monoclinic ordered Mg0.25Cd0.25Hg0.5Se in Cm was studied in r²SCAN (remark: without LO-TO splitting), where its ω_max(Γ) equals 274 cm^-1.

tetragonal AgC2Rb in P4/mmm was studied in r²SCAN, where its wavenumber of the lowest-lying optical phonon at the Brillouin zone centre (negative if imaginary) equals 41.42 cm^-1.

Within GGA-PBEsol, trigonal PdSeTe in P3m1 is found to have a phonon-limited basal-plane resistivity at 300 K of 18.32 μΩ cm, a phonon contribution to the c-axis resistivity at 300 K of 23.84 μΩ cm, an electron-phonon coupling constant λ of 0.484 and an electronic mean free path at T = 300 K of 7.215 nm.

Within MACE-MPA-0 (machine-learned potential), PtPdGeSi in Pmn21 is found to have a bulk modulus B_0 of 143 GPa.

Within EAM (force field), rhombohedral Al3CuTi2 in R-3m (+1.5% (11-20) biaxial strain) (remark: doubtful: it relaxed to a cell whose proportions differ from the given one's by over 8%) is found to have an E(ε) − E(0) of 1.903 meV atom⁻¹ and an average in-plane stress (tensile positive) of 1.271 GPa.

Within GGA-PBEsol, PtAg2Zn3 in P4/mmm is found to have an atomic volume of 14.8 Å3/atom.

trigonal Al2C2Ti3V in P3m1 was studied in GGA-PBEsol, where its atomic volume equals 13.1 Å3/atom.

Within DFT-LDA, orthorhombic ordered Si0.4Ge0.6 in Imma is found to have a heat of formation of 0.02 eV/atom.

Within GGA-PBEsol, monoclinic S3SeSnZn2 in Cm is found to have an ε(0) of 10.1.

orthorhombic SnTaZr2 in Cmcm was studied in HSE, where its atomic volume equals 20.9 Å3/atom.

Within GGA-PBEsol, orthorhombic C4Nb3Ti in Cmmm is found to have a calculated energy band gap of 0.00 eV.

orthorhombic ordered Hg0.2Zn0.8Se0.8Te0.2 in Imm2 was studied in GGA-PBEsol, where its calculated energy band gap equals 0.43 eV.